Computed values

An O atom (bonded to 1 In and 2 Ga; 3.97 Å from the defect) at an O vacancy holding one H (charge -1; as H on metal; the missing O was bonded to 3 In and 1 Zn; nearest metals Zn at 1.7 Å, In at 2.0 Å, In at 2.3 Å, In at 2.3 Å and Zn at 3.0 Å) in amorphous InGaZnO4 was studied in HSE06 on r2SCAN geometries (remark: such values missed their lab check; a learned potential made the glass; it may ionize in a larger cell; metals trap two of the electrons, and in HSE06 such forms are almost never as stable as charge +1), where its oxygen-17 quadrupolar coupling C_Q equals 4.02 MHz.